DFT results

## intermetallic MgZr2Rh (#99)
MS-B86bl results
D(E) averaged from about 0.2 eV below to about 0.2 eV above EF: 0.500 states/eV per atom
Fermi-surface average of vF: 3.918 10⁵ m/s